## MgO (Fm-3m), vacancy of Mg next to a vacancy of O, charge -1, spin 1/2, about C4v symmetry, nucleus: Mg with 5 O at 2.04 to 2.09 Å, with the most spin
HSE06 results
remark: the isotropic part lacks core polarization
isotropic ²⁵Mg hyperfine coupling a: -22.1 MHz
axial ²⁵Mg hyperfine coupling b (A∥ = a + 2b): -2.10 MHz